First-principles data

hydroxylated monoclinic HfO2(-111), with 2.3 terminal OH and 2.3 bridging OH per nm², Cl atom (in Cl2OV; bonded to V) of the adsorbed product of the step O-H* + VOCl3 → O-VOCl2* + HCl, coverage 0.76 per nm² | PBEsol ΔSCF on r2SCAN+rVV10 geometries (remark: its lab check passed, but had no case like this; the product may have lower forms) | EB(Cl 2p3/2) (adsorbate-free surface E_vac = 0, calibrated to one experimental line): 203.53 eV